We ran AM05 on Sr$_{2}$TaNbO$_{6}$ [P4/mmm, #123] and found that its average DOS within approximately ±0.4 eV of the Fermi level is 0.228 states/eV per atom. When Ti substituting for Ca in Ca2MgAg4Al3 [P-4m2] (12.5% Ti) is calculated with MS-PBEl, the average DOS within approximately ±0.4 eV of the Fermi level is 0.451 states/eV per atom. We ran DFT-r2SCAN on Mg substituting for In (site 3 of 5) in Ca3In12Sn [P4/mmm] (1 in 24) and found that its average DOS within approximately ±0.4 eV of the Fermi level is 0.449 states/eV per atom. When Sn substituting for Hf ($\mathrm{Sn_{Hf}}$) (next to 1 C and 4 N) in Hf$_{8}$C$_{3}$N$_{4}$ [C2/m, #12] (substitution level 1/16) is calculated with rMS-RPBEl, the average DOS within approximately ±0.4 eV of the Fermi level is 0.269 states/eV per atom.